First-principles data

Calculations on the oxidative attack of aqueous ClO⁻ on the Ge–Si bond of the Ge(OH)3–SiH3 cluster model of SiGe (with 3 extra water molecules treated explicitly, 1 mol L⁻¹ etchant, oxidation via a multistep mechanism) with B3LYP-D4/C-PCM (remark: this method missed its lab check; only the oxidant's O transfer was searched, and its Cl transfer may be much faster; ωB97M-V's barriers for Ge and SiGe are far above those from measured etch rates) yield a free energy rise between the two structures that determine the ωB97M-V barrier (25 °C) of 37.3 kJ mol⁻¹.

Calculations on the gas-phase insertion reaction of SiF2 with SiBr4 giving SiBr3SiBrF2 with ωB97X-D3(BJ) yield a molar activation entropy from infinitely separated reactants along the singlet reaction path at 1 bar and 298 K of -160.3 J/(mol K) and a zero-point energy correction to the activation enthalpy from separated reactants (singlet pathway) of 3.3 kJ mol⁻¹.

Calculations on the band of the O-H stretch of hydrogen-bonded OH bonded to Hf and Si (one mode per cell) at the reacting site before the step O-HfI3* + H2S → O-HfI2(SH)* + HI (earlier: HfI4 binds at O-H and loses I as HI) on (101) surface of α-cristobalite SiO2 with 4.9 Q³ silanols/nm² (computational cell 1.6 nm² in area) with rev-vdW-DF2 yield an average bond length for the stretching mode of 0.992 angstrom.

With transition-state theory with Eckart tunneling on ωB97M-V//ωB97X-D3(BJ), we obtain for the homogeneous gas-phase protolytic reaction between GeH2F2 and HF producing GeHF3 and H2 (remark: this method missed its lab check on rates) a log10 P_rxn (per collision, T = 100 °C, high-pressure limit) of -22.1, a log10 P_rxn (per collision, T = 200 °C, high-pressure limit) of -18.2, a log10 P_rxn (per collision, T = 300 °C, high-pressure limit) of -15.7 and a log10 P_rxn (per collision, T = 400 °C, high-pressure limit) of -13.8.

Calculations on the aqueous conversion of [Ti(C6H4O2)(H2O)4]⁺ (octahedral, doublet, ligand bound by 2 phenolic O) to [Ti(C6H5O2)(OH)(H2O)4]⁺ (octahedral, doublet, ligand bound by 1 phenolic O, protonated at phenolic O) (balanced by liquid water; ligand, in any protonation state: catecholate) with ωB97M-V/SMD//B3LYP-D4 with no outer waters (remark: not checked against measurements) yield a standard ΔG at 25 °C of 11.4 kJ mol⁻¹.

With optB88-vdW//rev-vdW-DF2, we obtain for the reaction Ru(CH2CHCHCH2)(PhEt)* → Ru(PhEt)* + CH2CHCHCH2* on Ru(0001) precovered with 7.5 H per nm² (1.59 nm² cell, PhEt: ethylbenzene) (remark: the same calculation in rev-vdW-DF2 missed its lab check on clean surfaces' barriers; a bond is so stretched that an adsorbate may be little more than its pieces; the barrier may be far too high, as the path may not begin at the reactant's lowest pose; DFT didn't follow the whole path) an activation energy from the adsorbed reactant of 1.13 eV.

Calculations on the reaction Rh(Me-amd)(CO)2* + H* → Rh(CO)2* + HMe-amd* on Rh(111) precovered with 10.2 H per nm² (1.57 nm² cell, HMe-amd: N,N'-dimethylacetamidine, Me-amd: N,N'-dimethylacetamidinate) with RPBE//rev-vdW-DF2 (remark: a ligand is bound by another atom than usual; the barrier may be far too high, as the path may not begin at the reactant's lowest pose; DFT didn't follow the whole path) yield an activation energy relative to the separately adsorbed reactants of 0.76 eV.

With HSE06 hybrid DFT, we obtain for the polar Pca2₁ phase of Hf0.5Zr0.5O2 with 12.5 cat.% Y and 6.25 cat.% Mo (relaxed lattice parameters and positions (zero stress), one Hf13Zr13Y4Mo2O64 SQS, no configurational averaging) (remark: not checked against measurements) a bulk modulus (Voigt–Reuss–Hill average) of 162 GPa and a modulus of rigidity (Hill average) of 89 GPa.

Calculations on an interstitial bromine atom (Br_i) in W in #223 (lowest-energy site, Br coordinated by 5 W, relative to gas-phase Br2) with r2SCAN meta-GGA (remark: not checked against measurements) yield a solution energy E_sol excluding zero-point energy of 9.20 eV and a zero-point-corrected energy of solution ΔE_sol of 9.25 eV.

Calculations on CH3CC* → CH2CC* + H* on the Si-terminated Mo5Si3(110) surface with rev-vdW-DF2 (remark: not checked against measurements) yield a ΔEr (each adsorbed species calculated separately) of 0.34 eV.

With r²SCAN+rVV10, we obtain for a substrate-free HfO2 film 6 cation layers thick, cut parallel to the (111) plane of the monoclinic P21/c crystal (clean surfaces, 2 Gd substituting for Hf and 1 O vacancy per 49 Å² cell, dopants in the surface cation layer) (remark: not checked against measurements) a dopant solution energy (bixbyite Gd2O3 consumed, monoclinic HfO2 formed) of -0.436 eV per Gd and a doping-induced change in the vacuum level difference (dopant-side surface minus opposite surface) of -0.32 eV.

Calculations on an F atom (bonded to P of the surface) of reacted SF6 (split into F3S (with no bond to the surface), 2 × F (on In) and F (on P)) on clean InP(110) slab (adsorbate coverage of 0.68 per nm²) with r²SCAN+rVV10 (remark: other products may be lower) yield a F–P bond length to the surface of 1.63 angstrom and a vertical position with respect to the top non-H surface atom prior to adsorption of 0.9 angstrom.